Simulation summary

Crystal & Case & Method & Remark & Result \\
\hline
gaseous C2F5 & name: pentafluoroethyl radical & ωB97M-V//ωB97X-D3(BJ) & not checked against measurements & vertical IP 10.54 eV; vertical electron affinity EA_v 0.80 eV; anion vertical electron detachment energy (VEDE) 2.95 eV \\
gaseous (SiCl3)2O & name: hexachlorodisiloxane & r2SCAN-D4//ωB97X-D3(BJ) & this method's mean absolute error is over its lab check's limit & vertical IP 10.59 eV; electron affinity (adiabatic) 0.92 eV \\
gaseous InFCl & name: chlorofluoroindium & ωB97M-V//ωB97X-D3(BJ) & not checked against measurements & vertical IP 9.54 eV; adiabatic IE 8.49 eV; vertical electron affinity EA_v 2.72 eV; electron affinity (adiabatic) 3.25 eV; anion vertical electron detachment energy (VEDE) 3.65 eV \\
gaseous Ru(OMe) & name: methoxoruthenium & ωB97M-V//ωB97X-D3(BJ) & not checked against measurements & vertical IP 7.49 eV; adiabatic IE 7.31 eV \\
gaseous Mo(CF3)Cl5 & name: pentachloro(trifluoromethyl)molybdenum & PBE0-D3(BJ)//ωB97X-D3(BJ) & not checked against measurements & vertical IP 10.10 eV; ionization energy (adiabatic, cation rearranged) 7.03 eV; vertical electron affinity EA_v 4.17 eV; electron affinity (adiabatic) 4.49 eV; anion vertical electron detachment energy (VEDE) 4.64 eV \\
gaseous Si5H12 & name: neopentasilane & CCSD(T)//ωB97X-D3(BJ) & - & vertical IP 9.85 eV; adiabatic IE 8.91 eV \\
gaseous Rh(CO)3(NO) & name: tricarbonyl(nitrosyl)rhodium & r2SCAN-D4//ωB97X-D3(BJ) & not checked against measurements; the double hybrid and the other functionals disagree & vertical IP 8.97 eV; electron affinity (adiabatic) 1.66 eV \\
gaseous GeCl4(PMe3) & name: tetrachloro(trimethylphosphine)germanium & PBE0-D3(BJ)//ωB97X-D3(BJ) & not checked against measurements & vertical IP 9.26 eV; adiabatic IE to a weakly bound cationic complex of fragments 7.43 eV; vertical electron affinity EA_v 0.71 eV; electron affinity (adiabatic) 1.77 eV; anion vertical electron detachment energy (VEDE) 2.78 eV \\
gaseous Hf(NMe2)4 & name: tetrakis(dimethylamido)hafnium (TDMAH) & PBE0-D3(BJ)//ωB97X-D3(BJ) & not checked against measurements & vertical IP 7.06 eV; adiabatic IE 6.75 eV \\
gaseous SiMe3(NC4H8) & name: trimethyl(pyrrolidino)silane & r2SCAN-D4//ωB97X-D3(BJ) & not checked against measurements & vertical IP 7.64 eV; adiabatic IE 6.97 eV \\
gaseous WCl2Br2 & name: dibromodichlorotungsten & ωB97M-V//ωB97X-D3(BJ) & not checked against measurements & vertical IP 8.33 eV; adiabatic IE 8.11 eV; vertical electron affinity EA_v 1.79 eV; electron affinity (adiabatic) 2.39 eV; anion vertical electron detachment energy (VEDE) 2.95 eV \\
gaseous Zr(OtBu)4 & name: tetrakis(tert-butoxo)zirconium & B2GP-PLYP-D3(BJ)//ωB97X-D3(BJ) & not checked against measurements & vertical IP 9.03 eV; adiabatic IE 8.54 eV \\
gaseous Nb(O)Me3 & name: trimethyloxoniobium & B2GP-PLYP-D3(BJ)//ωB97X-D3(BJ) & not checked against measurements & vertical IP 9.95 eV; adiabatic IE 9.17 eV; vertical electron affinity EA_v -0.12 eV; electron affinity (adiabatic) 0.54 eV; anion vertical electron detachment energy (VEDE) 0.98 eV \\
gaseous RhI & name: rhodium monoiodide & r2SCAN-D4//ωB97X-D3(BJ) & not checked against measurements; includes a large, rough spin-orbit shift & vertical IP 8.13 eV \\
gaseous ZrCl3(NCO) & name: trichloro(isocyanato)zirconium & ωB97M-V//ωB97X-D3(BJ) & not checked against measurements & vertical IP 11.47 eV; adiabatic IE 10.95 eV; vertical electron affinity EA_v 1.09 eV; electron affinity (adiabatic) 1.71 eV; anion vertical electron detachment energy (VEDE) 2.39 eV \\
gaseous LuCl2 & name: lutetium dichloride & PBE0-D3(BJ)//ωB97X-D3(BJ) & not checked against measurements & vertical IP 7.16 eV; adiabatic IE 7.00 eV; vertical electron affinity EA_v 1.49 eV; electron affinity (adiabatic) 1.62 eV; anion vertical electron detachment energy (VEDE) 1.76 eV \\
gaseous MgCl(OMe) & name: chloro(methoxo)magnesium & ωB97M-V//ωB97X-D3(BJ) & not checked against measurements & vertical IP 9.96 eV; adiabatic IE 9.46 eV; vertical electron affinity EA_v 0.12 eV; electron affinity (adiabatic) 0.58 eV; anion vertical electron detachment energy (VEDE) 1.44 eV \\
gaseous SiH2(CO) & name: carbonyldihydridosilicon & B2GP-PLYP-D3(BJ)//ωB97X-D3(BJ) & not checked against measurements & vertical IP 8.87 eV; adiabatic IE 8.33 eV; electron affinity (adiabatic) 0.49 eV; anion vertical electron detachment energy (VEDE) 1.24 eV \\
gaseous Si(nPr)(OMe)3 & name: trimethoxy(propyl)silane & r2SCAN-D4//ωB97X-D3(BJ) & not checked against measurements & vertical IP 9.07 eV; adiabatic IE 8.56 eV \\
gaseous SbHCl & name: chlorohydridoantimony & r2SCAN-D4//ωB97X-D3(BJ) & not checked against measurements & vertical IP 8.61 eV; adiabatic IE 8.57 eV; vertical electron affinity EA_v 1.40 eV; electron affinity (adiabatic) 1.54 eV; anion vertical electron detachment energy (VEDE) 1.59 eV \\
gaseous GeCl(OEt) & name: chloro(ethoxo)germanium & PBE0-D3(BJ)//ωB97X-D3(BJ) & not checked against measurements & vertical IP 10.01 eV; adiabatic IE 9.39 eV; vertical electron affinity EA_v 0.50 eV; electron affinity (adiabatic) 0.85 eV; anion vertical electron detachment energy (VEDE) 1.26 eV \\
gaseous CrO3 & name: chromium trioxide & PBE0-D3(BJ)//ωB97X-D3(BJ) & not checked against measurements; the double hybrid and the other functionals disagree & vertical IP 11.87 eV; vertical electron affinity EA_v 3.62 eV; electron affinity (adiabatic) 3.90 eV; anion vertical electron detachment energy (VEDE) 4.11 eV \\
gaseous RuCpCl(CO) & name: carbonylchloro(cyclopentadienyl)ruthenium & r2SCAN-D4//ωB97X-D3(BJ) & not checked against measurements & vertical IP 8.00 eV; adiabatic IE 7.83 eV; vertical electron affinity EA_v 1.42 eV; electron affinity (adiabatic) 1.83 eV; anion vertical electron detachment energy (VEDE) 2.02 eV \\
gaseous TiCl3(NC4H8) & name: trichloro(pyrrolidino)titanium & PBE0-D3(BJ)//ωB97X-D3(BJ) & not checked against measurements & vertical IP 8.92 eV; vertical electron affinity EA_v 1.49 eV; electron affinity (adiabatic) 2.05 eV; anion vertical electron detachment energy (VEDE) 2.50 eV \\
gaseous LuF & name: lutetium monofluoride & ωB97M-V//ωB97X-D3(BJ) & not checked against measurements & vertical IP 7.31 eV; adiabatic IE 7.28 eV \\
gaseous Ni(CO)3(NMe3) & name: tricarbonyl(trimethylamine)nickel & r2SCAN-D4//ωB97X-D3(BJ) & not checked against measurements; the double hybrid and the other functionals disagree & vertical IP 7.67 eV; adiabatic IE 7.53 eV \\
gaseous MoFCl2 & name: dichlorofluoromolybdenum & B2GP-PLYP-D3(BJ)//ωB97X-D3(BJ) & not checked against measurements & vertical IP 9.27 eV; adiabatic IE 9.01 eV; vertical electron affinity EA_v 1.38 eV; electron affinity (adiabatic) 2.07 eV; anion vertical electron detachment energy (VEDE) 2.88 eV \\
gaseous RuOCl3 & name: trichlorooxoruthenium & PBE0-D3(BJ)//ωB97X-D3(BJ) & not checked against measurements & vertical IP 9.87 eV; adiabatic IE 9.67 eV; vertical electron affinity EA_v 3.36 eV; electron affinity (adiabatic) 3.73 eV; anion vertical electron detachment energy (VEDE) 3.93 eV \\
gaseous PdBr2 & name: palladium dibromide & B2GP-PLYP-D3(BJ)//ωB97X-D3(BJ) & not checked against measurements; spin-contaminated & vertical IP 10.12 eV \\
gaseous Hf(NH2)(NMe2)2 & name: amidobis(dimethylamido)hafnium & ωB97M-V//ωB97X-D3(BJ) & not checked against measurements & vertical IP 5.56 eV; adiabatic IE 5.41 eV; electron affinity (adiabatic) 0.17 eV; anion vertical electron detachment energy (VEDE) 0.34 eV \\
gaseous V(OiPr)2 & name: diisopropoxovanadium & ωB97M-V//ωB97X-D3(BJ) & not checked against measurements & vertical IP 7.10 eV; adiabatic IE 6.88 eV; vertical electron affinity EA_v 0.36 eV; electron affinity (adiabatic) 0.44 eV; anion vertical electron detachment energy (VEDE) 0.44 eV \\
gaseous InCl3(NH3) & name: amminetrichloroindium & PBE0-D3(BJ)//ωB97X-D3(BJ) & not checked against measurements & vertical IP 10.65 eV; adiabatic IE 9.96 eV; vertical electron affinity EA_v 0.51 eV; electron affinity (adiabatic) 1.53 eV; anion vertical electron detachment energy (VEDE) 2.73 eV \\